DFT results

- Cu2NiPb (Fm-3m): r²SCAN+rVV10 cell volume per atom 14 Å³/atom